- 4H-SiC (space group P6_3mc, hexagonal), S_C-P_Si complex, 4H polytype, charge +1, Cs symmetry, local vibrational mode: the highest of 3, mostly of atoms other than the defect's P, in a phonon gap: DFT (r2SCAN) (remark: its lab check passed, but had no case like this) ¹²C→¹³C isotope shift of the harmonic frequency for one C atom 1.80 Å from the defect's P -19.2 cm^-1
- c-In2O3, N_O-Mg_In complex, charge +2, C1 symmetry, local vibrational mode: the 2nd highest of 2, in a phonon gap: DFT (r2SCAN) (remark: its lab check passed, but had no case like this; may lie within the host's longitudinal optical band) change in harmonic vibrational wavenumber when magnesium-26 replaces magnesium-24 in the defect center -0.3 cm^-1
- HfZrO4 (space group Pc, monoclinic), Y_Zr-N_O complex, polar orthorhombic phase, Hf and Zr in alternate (001) planes, charge +1, at a 3-fold site of O, C1 symmetry, local vibrational mode: the only one, mainly a stretch of O-N: DFT (r2SCAN) (remark: its lab check passed, but had no case like this) ν_harm(¹⁵N) − ν_harm(¹⁴N) for isotopic substitution of the defect N -19.7 cm^-1, ¹⁶O → ¹⁸O isotope shift of the harmonic frequency for an O atom 1.38 Å from the defect N atom -25.3 cm^-1
- hexagonal La2O3, Si_La, charge +1, nearly C3v symmetry, local vibrational mode: the 2nd highest of 3, mostly of atoms other than the defect's Si: DFT (r2SCAN) (remark: its lab check passed, but had no case like this) Δω_harm (²⁸Si→³⁰Si at defect Si) -1.2 cm^-1
- β-Ga2O3, Zn_Ga-S_O complex, charge +3, at a 6-fold site of Ga and a 4-fold site of O, C1 but nearly Cs symmetry, local vibrational mode: the 2nd highest of 2, an asymmetric O-S-O stretch: DFT (r2SCAN) (remark: its lab check passed, but had no case like this) Δω_harm (³²S → ³⁴S, defect S atom) -8.6 cm^-1
- zinc-blende GaAs (space group F-43m, cubic), Li_i-Mg_Ga complex, charge 0, C2v symmetry, local vibrational mode: the 3rd highest of 6: DFT (r2SCAN) harmonic frequency shift on replacing the defect's ⁷Li with ⁶Li 25.2 cm^-1, change in harmonic vibrational wavenumber when magnesium-26 replaces magnesium-24 in the defect center -0.4 cm^-1
- diamond-cubic Ge (space group Fd-3m), Sn on Ge's site next to interstitial Li, at the measured lattice, charge +1, C2v symmetry, local vibrational mode: the 2nd highest of 3: DFT (r2SCAN) harmonic frequency shift on replacing the defect's ⁷Li with ⁶Li 24.6 cm^-1
- wurtzite GaN (space group P6_3mc, hexagonal), Be_i-B_Ga complex, charge +2, Cs symmetry, local vibrational mode: the 11th highest of 13, in a phonon gap: DFT (r2SCAN) (remark: its lab check passed, but had no case like this) change in harmonic wavenumber when the defect's boron-11 atom is replaced by boron-10 5.6 cm^-1
- HfO2 (space group Pca21), C on O's site next to interstitial H, charge +1, at a 3-fold site of O, C1 symmetry, local vibrational mode: the highest of 4, mainly a stretch of C-H: DFT (r2SCAN) Δω_harm (H→D at the defect) -817.6 cm^-1, H/D wavenumber ratio in the harmonic approximation on deuteration of the defect 1.365, Δω_harm (¹²C→¹³C at defect C) -8.2 cm^-1
- sphalerite ZnTe, H_i, charge +1, C3v symmetry, local vibrational mode: the 2nd highest of 2, a bend or wag of H across its bonds to Te and Zn, 2-fold degenerate: DFT (r2SCAN) (remark: less sure, as it changed much with one k-point) Δω_harm (H→D at the defect) -81.4 cm^-1, H/D wavenumber ratio in the harmonic approximation on deuteration of the defect 1.338
- cubic Y2O3 (space group Ia-3), Si on Y's site next to interstitial O, charge +1, C1 symmetry, local vibrational mode: the 2nd highest of 5, mainly a stretch of O-Si: DFT (r2SCAN) (remark: its lab check passed, but had no case like this) Δω_harm (²⁸Si→³⁰Si at defect Si) -12.7 cm^-1, ¹⁶O → ¹⁸O isotope shift of the harmonic frequency for an O atom 1.65 Å from the defect Si atom -15.7 cm^-1
- CaF2 (space group Fm-3m), vacancy of F next to interstitial H, charge 0, Td symmetry, local vibrational mode: the only one, 3-fold degenerate: DFT (r2SCAN) (remark: the H fills the vacancy) Δω_harm (H→D at the defect) -272.6 cm^-1, H/D wavenumber ratio in the harmonic approximation on deuteration of the defect 1.399